{"formula": "K2NiF4-type Ca2SiO4", "case": "+2% (100) biaxial strain, out-of-plane dimension fixed", "xc": "r2SCAN+D4", "E_strained − E_unstrained [meV atom⁻¹]": 10.41, "⟨σ_∥⟩ (tension positive) [GPa]": 7.508}